Calculated properties

[r2SCAN meta-GGA] (110) Pt2TiO6 surface [No. 136]: γ_surf = 1.4 J m⁻²